First-principles data

According to scalar-relativistic r2SCAN, an isolated Mg⁰–V⁰ atom pair (lowest electronic state found, spin-unrestricted) has a number of excess majority-spin electrons at a distance of 0.45 Å of 1, a number of excess majority-spin electrons at a distance of 0.5 Å of 1, a number of excess majority-spin electrons at a distance of 0.6 Å of 1, a number of excess majority-spin electrons at a distance of 0.7 Å of 1, a number of excess majority-spin electrons at a distance of 0.8 Å of 1 and a number of excess majority-spin electrons at a distance of 0.9 Å of 3.
According to scalar-relativistic PBE0, an isolated pair of neutral In and Hg atoms (lowest electronic state found, spin-unrestricted) (remark: unlike r2SCAN's) has a number of excess majority-spin electrons at a distance of 0.6 Å of 3.
At the scalar-relativistic Hartree-Fock level, an isolated pair of neutral As and Ag atoms (lowest electronic state found, spin-unrestricted) (remark: unlike r2SCAN's) shows a number of excess majority-spin electrons at a distance of 0.3 Å of 2.
At the scalar-relativistic r2SCAN level, an isolated F⁰–Y⁰ atom pair (lowest electronic state found, spin-unrestricted) (remark: spin-contaminated, so the true ground state's may differ) shows a number of excess majority-spin electrons at a distance of 0.7 Å of 0.00.
According to scalar-relativistic r2SCAN, an isolated Mn⁰–Pb⁰ atom pair (lowest electronic state found, spin-unrestricted) (remark: spin-contaminated, so the true ground state's may differ) has a number of excess majority-spin electrons at a distance of 1.2 Å of 1, a number of excess majority-spin electrons at a distance of 1.3 Å of 1, a number of excess majority-spin electrons at a distance of 1.4 Å of 1, a number of excess majority-spin electrons at a distance of 1.5 Å of 3, a number of excess majority-spin electrons at a distance of 1.6 Å of 3 and a number of excess majority-spin electrons at a distance of 1.8 Å of 3.
At the scalar-relativistic r2SCAN level, an isolated Zr⁰–Xe⁰ atom pair (lowest electronic state found, spin-unrestricted) shows a number of excess majority-spin electrons at a distance of 0.9 Å of 0.00, a number of excess majority-spin electrons at a distance of 1 Å of 2, a number of excess majority-spin electrons at a distance of 1.1 Å of 2, a number of excess majority-spin electrons at a distance of 1.2 Å of 0.00, a number of excess majority-spin electrons at a distance of 1.3 Å of 2 and a number of excess majority-spin electrons at a distance of 1.4 Å of 4.
At the scalar-relativistic r2SCAN level, an isolated P⁰–Fe⁰ atom pair (lowest electronic state found, spin-unrestricted) shows a number of excess majority-spin electrons at a distance of 1.1 Å of 1, a number of excess majority-spin electrons at a distance of 1.2 Å of 3, a number of excess majority-spin electrons at a distance of 1.3 Å of 1, a number of excess majority-spin electrons at a distance of 1.4 Å of 1, a number of excess majority-spin electrons at a distance of 1.5 Å of 1 and a number of excess majority-spin electrons at a distance of 1.6 Å of 1.
According to scalar-relativistic LDA, an isolated Al⁰–Tc⁰ atom pair (lowest electronic state found, spin-unrestricted) (remark: unlike r2SCAN's) has a number of excess majority-spin electrons at a distance of 0.2 Å of 0.00, a number of excess majority-spin electrons at a distance of 0.25 Å of 0.00, a number of excess majority-spin electrons at a distance of 0.3 Å of 0.00, a number of excess majority-spin electrons at a distance of 0.35 Å of 0.00, a number of excess majority-spin electrons at a distance of 1.2 Å of 0.00 and a number of excess majority-spin electrons at a distance of 1.5 Å of 2.
According to scalar-relativistic r2SCAN, an isolated Ca⁰–Mo⁰ atom pair (lowest electronic state found, spin-unrestricted) (remark: spin-contaminated, so the true ground state's may differ) has a number of excess majority-spin electrons at a distance of 2 Å of 4, a number of excess majority-spin electrons at a distance of 2.2 Å of 4 and a number of excess majority-spin electrons at a distance of 2.4 Å of 4.
According to scalar-relativistic r2SCAN, an isolated Ne⁰–Hf⁰ atom pair (lowest electronic state found, spin-unrestricted) has a number of excess majority-spin electrons at a distance of 2.4 Å of 2, a number of excess majority-spin electrons at a distance of 2.6 Å of 2, a number of excess majority-spin electrons at a distance of 2.8 Å of 2, a number of excess majority-spin electrons at a distance of 3 Å of 2 and a number of excess majority-spin electrons at a distance of 3.25 Å of 2.
According to scalar-relativistic r2SCAN, an isolated pair of neutral P and Cr atoms (lowest electronic state found, spin-unrestricted) (remark: spin-contaminated, so the true ground state's may differ) has a number of excess majority-spin electrons at a distance of 0.6 Å of 1, a number of excess majority-spin electrons at a distance of 0.7 Å of 1, a number of excess majority-spin electrons at a distance of 1.8 Å of 3 and a number of excess majority-spin electrons at a distance of 2 Å of 3.
At the scalar-relativistic r2SCAN level, an isolated C⁰–Sr⁰ atom pair (lowest electronic state found, spin-unrestricted) shows a number of excess majority-spin electrons at a distance of 0.125 Å of 2, a number of excess majority-spin electrons at a distance of 0.15 Å of 2, a number of excess majority-spin electrons at a distance of 0.2 Å of 2, a number of excess majority-spin electrons at a distance of 0.25 Å of 2, a number of excess majority-spin electrons at a distance of 0.3 Å of 2 and a number of excess majority-spin electrons at a distance of 0.35 Å of 2.